DFT results

formula & case & functional & remark & surface stress σ$_s$ parallel to the 5.21 Å side of the cell (+ tensile, − compressive) [N/m] & surface stress σ$_s$ perpendicular to the 5.21 Å cell vector (negative if compressive) [N/m] & surface shear stress magnitude along the 5.21 Å cell vector [N/m] \\
\hline
freestanding Hf$_{0.5}$Zr$_{0.5}$O$_2$ membrane with ($\bar{1}$01) faces and 10 cation layers, derived from the monoclinic P21/c polymorph & plane-by-plane Hf/Zr ordering, uncovered surfaces & r2SCAN+rVV10 & not checked against measurements & -2.39 & 4.90 & 0.01 \\